First-principles data

Task: estimate the DFT-PBEsol result for Cl_S (site 2 of 3) in CNa2SSr2 [P-6, hexagonal] (1-in-6 replacement) (remark: doubtful: the moment doesn't fit the electron count, so bands are partly filled on this k-mesh).
Answer: total spin moment per cell 0.558 μB and maximum spin magnetic moment on a single atom 0.016 μB

Q: What does DFT-PBE give for V_N⁰ (site 3 of 8) in Ge5N8Si [Pm, monoclinic] (28-atom simulation cell) (remark: doubtful)?
A: The total spin moment per cell is 0.387 μB and the maximum spin magnetic moment on a single atom is 0.023 μB.

Q: What does B3LYP give for V_Sb⁰ in InSb [P3m1, trigonal] (36-atom simulation cell) (remark: doubtful)?
A: The total spin moment per cell is 1 μB.

Task: estimate the DFT-PBE result for a neutral Cu interstitial in ScGaO3 [Cm] (30-atom cell).
Answer: total spin moment per cell 0.926 μB and maximum spin magnetic moment on a single atom 0.196 μB

Task: estimate the PBE+D3 result for Pb_In (site 1 of 5) in AlAs6In5 [P3m1, trigonal] (1-in-15 replacement) (remark: doubtful).
Answer: total spin moment per cell 0.362 μB and maximum spin magnetic moment on a single atom 0.068 μB

Task: estimate the DFT-PBE result for V_Nb⁰ in rhombohedral perovskite KNbO3 (35-atom simulation cell).
Answer: total spin moment per cell 5 μB and maximum spin magnetic moment on a single atom 0.693 μB

Q: What does DFT-PBEsol give for In_P⁰ (site 1 of 4) in Ga5InP6 [Cm, monoclinic] (36-atom simulation cell) (remark: doubtful)?
A: The total spin moment per cell is 0.303 μB and the maximum spin magnetic moment on a single atom is 0.019 μB.

Q: What does DFT-r2SCAN give for Sb_Zn in Mg2O3Zn [P-3m1, trigonal] (1-in-6 replacement) (remark: doubtful)?
A: The total spin moment per cell is 0.125 μB and the maximum spin magnetic moment on a single atom is 0.009 μB.

Q: What does vdW-DF-C09 give for a neutral B vacancy (site 1 of 3) in AlB3N4 [Pm] (32-atom cell) (remark: doubtful: the moment doesn't fit the electron count, so bands are partly filled on this k-mesh)?
A: The total spin moment per cell is 2.874 μB and the maximum spin magnetic moment on a single atom is 0.511 μB.

Q: What does DFT-PBEsol give for V_Al⁰ (site 3 of 3) in Al3GaO6 [R3, rhombohedral] (40-atom simulation cell)?
A: The total spin moment per cell is 2.999 μB and the maximum spin magnetic moment on a single atom is 0.336 μB.

Task: estimate the DFT-PBEsol result for V_Sb⁰ in FeO3Sb [R3m, rhombohedral] (30-atom simulation cell).
Answer: total spin moment per cell 1.032 μB and maximum spin magnetic moment on a single atom 3.662 μB

Q: What does revPBE+D3(BJ) give for a neutral La vacancy in La3AgGeS7 [P63] (24-atom cell) (remark: doubtful: the moment doesn't fit the electron count, so bands are partly filled on this k-mesh)?
A: The total spin moment per cell is 0.881 μB and the maximum spin magnetic moment on a single atom is 0.258 μB.

Q: What does rSCAN give for C substituting for N in wurtzite AlN [P63mc] (under +0.75% of biaxial strain in the (0001) plane, 1 in 18) (remark: doubtful)?
A: The total spin moment per cell is 1 μB.

Task: estimate the DFT-r2SCAN result for Sn_Sb in AlAs2In2Sb [P3m1, trigonal] (at a (0001) biaxial strain of -1.6% (ordered structure's axes), site fraction 1/4) (remark: doubtful: the moment doesn't fit the electron count, so bands are partly filled on this k-mesh).
Answer: total spin moment per cell 0.667 μB and maximum spin magnetic moment on a single atom 0.140 μB

Task: estimate the DFT-PBEsol result for Sb_S in β-NaS (1-in-16 doping, with +1% equibiaxial strain parallel to (0001)).
Answer: total spin moment per cell 0.997 μB and maximum spin magnetic moment on a single atom 0.229 μB

Q: What does PBE+D3 give for Al_Sb⁰ in AlSb [P3m1, trigonal] (biaxial ε∥ = +1% on (0001), 36 atoms/cell) (remark: doubtful)?
A: The total spin moment per cell is 0.000 μB.

Task: estimate the DFT-PBEsol result for Hg_In in AlGaIn2O6 [P-6m2, hexagonal] (1-in-6 replacement).
Answer: total spin moment per cell 1 μB and maximum spin magnetic moment on a single atom 0.142 μB

Task: estimate the DFT-PBE result for a neutral H interstitial in MgZnAl4O8 [F-43m] (28-atom cell).
Answer: total spin moment per cell 1 μB and maximum spin magnetic moment on a single atom 0.304 μB

Q: What does revPBE give for N substituting for O (site 2 of 4) in Ag2PdP2O7 [C2/c] (1 in 14) (remark: doubtful)?
A: The total spin moment per cell is 0.958 μB and the maximum spin magnetic moment on a single atom is 0.301 μB.

Q: What does PBE+D3(BJ) give for Sb_Te (next to 3 Mo) in MoSe3TeW [P3m1, trigonal] (1-in-6 replacement) (remark: doubtful)?
A: The total spin moment per cell is 0.371 μB and the maximum spin magnetic moment on a single atom is 0.055 μB.

Task: estimate the rVV10 result for S_Cl in ClRb [R-3m, rhombohedral] (1-in-16 doping, with +1% equibiaxial strain parallel to (111)).
Answer: total spin moment per cell 0.998 μB and maximum spin magnetic moment on a single atom 0.488 μB

Task: estimate the DFT-PBEsol result for H_O in B1 OZn (25% H substitution) (remark: doubtful).
Answer: total spin moment per cell 0.150 μB and maximum spin magnetic moment on a single atom 0.019 μB

Task: estimate the SCAN result for V_Se⁰ in a sheet of HfSSe (36-atom simulation cell) (remark: doubtful).
Answer: total spin moment per cell 0.500 μB and maximum spin magnetic moment on a single atom 0.051 μB

Task: estimate the WC result for Ga_Si in GeN2OSi [Cm, monoclinic] (1-in-6 replacement).
Answer: total spin moment per cell 0.999 μB and maximum spin magnetic moment on a single atom 0.236 μB